Computed values

DFT (r2SCAN) gives PtLi2Na2O4 in Cm an enthalpy of formation of -1.37 eV atom⁻¹.
DFT (PBEsol) predicts that Sn4Au3InSr2 in P-4m2 has a mean density of states in a window of roughly ±0.4 eV centred on E_F of 0.288 states/eV per atom.
hybrid DFT (HSE06) gives a (10-10) slab of Al3FeLa3Si2 in P-62m (6.1-Å-thick slab) (remark: doubtful: it includes the strain energy of another functional's geometry) a surface energy of 0.79 J m⁻².
hybrid DFT (HSE06) predicts that a germanium substitutional on antimony (Ge_Sb) in Pt7MgSb2P2 in C2/m (1 out of 8) has an energy of substitution of 0.60 eV.
hybrid DFT (HSE06) predicts that a neutral zirconium vacancy defect (Vac_Zr) in NbZrHfN3 in P-6m2 (48-atom cell, chemical potentials of the pure elements) (remark: doubtful: it includes the strain energy of another functional's geometry) has an E_f of 3.57 eV.
BEEF-vdW gives a (10-10) slab of Ga3NiRh2Zr3 in P-62m (6.2-Å-thick slab) a computed E_gap of 0.00 eV.
DFT (r2SCAN) predicts that a (100) slab of Ti2CoS4 in C2/m (11.0-Å-thick slab) has a computed E_gap of 0.00 eV.
DFT (r2SCAN) predicts that a neutral palladium vacancy defect (Vac_Pd) in In3Pd3Mg in R-3m (28-atom supercell) has an avg. 1NN radial relaxation around the defect (+ outward, − inward) of -0.017 Å and a maximum change in position of a host atom of 0.063 Å.
DFT (r2SCAN) gives As substituting for Ti in Ti3Sn in Pm-3m (1 in 24) a mean density of states in a window of roughly ±0.4 eV centred on E_F of 1.249 states/eV per atom.
hybrid DFT (HSE06) gives the (110) surface of NiAuSn6 in C2/m (9.9 Å film) a mean density of states in a window of roughly ±0.2 eV centred on E_F of 0.422 states/eV per atom.
GAM gives a cadmium substitutional on zinc (Cd_Zn) in Mn3ZnO7 in R-3 (1 out of 4) (remark: not the ground state) a net spin magnetisation per cell of 36 Bohr magnetons and a max. atomic spin moment m_s of 3.077 Bohr magnetons.
vdW-DF3-opt1 predicts that an yttrium substitutional on tin (Y_Sn) in chalcopyrite zinc tin phosphide in I-42d (1 out of 8) has a computed max. energy gap near E_F of 0.835 eV and a computed energy gap between occupied and unoccupied states of 0.000 eV. Measurements on undoped ZnSnP2 (chalcopyrite, I-42d) find a band gap of 1.45 eV.
r2SCAN+D3(BJ) predicts that a sheet of ThOHCl in R-3m (2 layers) has a geometric thickness (center to center of the outermost atoms) of 17.34 Å and an average spacing between adjacent layers of 10.12 Å.
r2SCAN+rVV10 predicts that a two-dimensional (2D) nanosheet of TaHfSe in P4/nmm (N = 3 layers) has a work function of 4.04 eV.
hybrid DFT (HSE06) gives Al substituting for Mn in Mn2VPO7 in Cm (1 in 8) (remark: doubtful: the cell isn't fully relaxed) an energy of substitution of -2.21 eV.
DFT (r2SCAN) gives a neutral palladium antisite on the chlorine site (Pd_Cl) in a sheet of palladium dichloride (36-atom supercell) (remark: doubtful) an ionisation energy of 6.34 eV.
hybrid DFT (HSE06) predicts that a manganese substitutional on copper (Mn_Cu) in Cu2LaMg6 in P4/mmm (25% Mn-doped) (remark: doubtful: the k-mesh, or the interpolation on it, may be too coarse) has a mean density of states in a window of roughly ±0.4 eV centred on E_F of 0.420 states/eV per atom and a spin polarization P close to the Fermi level of 0.08 %.
PBEsol+DMFT predicts that a tellurium substitutional on selenium (Te_Se) in MoW3S6Se2 in Imm2 (1 out of 4) has a long-time d-shell moment in the paramagnet (maximum over sites) of 0.000 Bohr magnetons and a maximum short-time (τ = 0) d-shell moment of 1.725 Bohr magnetons.
hybrid DFT (HSE06) predicts that a (101) thin film of ZnW4Ta5 (film thickness ~13 Å, {510}-oriented with respect to the parent cubic axes, Hf in place of the outermost Ta) has a computed E_gap of 0.00 eV.
DFT (r2SCAN) predicts that a phosphorus substitutional on nitrogen (P_N) (next to 6 Al) in Al3Sc2YN6 in P-3m1 (1 out of 24) (remark: doubtful: it includes the strain energy of another functional's geometry) has an energy of substitution of 3.75 eV.
hybrid DFT (HSE06) gives a (110) slab of PtRh4 in I4/m (8.5-Å-thick slab) a computed E_gap of 0.00 eV.
DFT (r2SCAN) predicts that Au substituting for Rh (site 1 of 2) in NbRh in Pmma (1 in 12) has a unit-cell edge length a of 13.73 Å, a b of 2.834 Å, a cell parameter along the c axis of 4.856 Å, an average bond length at the dopant site (12 nearest neighbors) of 2.831 Å and a volume change per atom of 0.660 %.
DFT (PBEsol) gives a neutral Cr vacancy in Ta4WCr in P4/mmm (24-atom cell) a mean density of states in a window of roughly ±0.4 eV centred on E_F of 1.006 states/eV per atom.
r2SCAN+SOC predicts that a (10-10) slab of BiIrY in P-62m (19.7-Å-thick slab) (remark: doubtful: it includes the strain energy of another functional's geometry) has a surface energy of 1.02 J m⁻².
DFT (r2SCAN) predicts that In2Au2Ag2Ba3 in Cm has an atomic volume of 29.9 Å3/atom.
DFT (r2SCAN) gives a (11-20) slab of Pd2PtTe6 in R-3 (10.5-Å-thick slab) a work function of 5.03 eV.
r2SCAN+SOC predicts that a (110) slab of AgBa5 in P4/mmm (5.9-Å-thick slab) has a work function of 2.25 eV.
DFT (PBEsol) gives a neutral Ta vacancy (site 3 of 3) in Hf2Ta3Mo3C8 in P1 (32-atom cell) (remark: doubtful: the cells may differ in a second way, such as a distortion that only some of them made, so their differences needn't come from the stated change) a mean density of states in a window of roughly ±0.4 eV centred on E_F of 0.291 states/eV per atom.
SG4 gives Bi2InSe4 in Pbam an enthalpy of formation of -0.34 eV atom⁻¹.
DFT (r2SCAN) predicts that a barium substitutional on rubidium (Ba_Rb) in MnRb2Br4 in I4/mmm (1 out of 8) (remark: doubtful) has a net spin magnetisation per cell of 0.054 Bohr magnetons and a max. atomic spin moment m_s of 4.380 Bohr magnetons.
hybrid DFT (HSE06) predicts that a (10-10) slab of Sn3NiRh2La3 in P-62m (19.4-Å-thick slab) (remark: doubtful: it includes the strain energy of another functional's geometry) has a surface energy of 1.11 J m⁻².
DFT (LDA) predicts that Rb2As2SSe3 in P1 has a computed max. energy gap near E_F of 1.413 eV and a computed energy gap between occupied and unoccupied states of 1.413 eV.